Computed values

gas-phase dissociation MoCpMe(CO) → MoMe(CO) + Cp by PBE0-D3(BJ)//ωB97X-D3(BJ) (remark: not checked against measurements; a ground state's spin is unsure) → ΔE_diss(0 K) 3.83 eV
4H-SiC (#186), F–F defect pair (F_i–F_i), 4H, q = 0, C1 defect symmetry by HSE06 at r2SCAN's lattice → F-C bond distance at the defect site 1.532 Å, ⟨d(F–Si)⟩ over 2 Si neighbours of the defect F closest to Si 1.846 Å
free-standing (100) slab of tetragonal (P42/nmc) Hf0.5Zr0.5O2 with 8 cation layers, indexing cell: 3.6 × 3.6 × 5.2 Å, cation order: alternating Hf/Zr planes, H2O coverage: 2 per 37 Å² cell on each face by LDA on r2SCAN+rVV10 geometries (remark: not checked against measurements; sensitive to the arrangement of H) → magnitude of the vacuum-level step across the film 0.00 eV
single gas-phase pair of neutral N and Rh atoms, classical trajectories on the repulsive branch of the lowest potential curve found, at the stated c.m. energy by scalar-relativistic MP2 (remark: not checked against measurements; far from CCSD(T), as second order isn't enough) → diffusion cross section at 100 eV 2.36 Å², diffusion cross section at 300 eV 1.49 Å², diffusion cross section at 1000 eV 0.762 Å², diffusion cross section at 3000 eV 0.341 Å²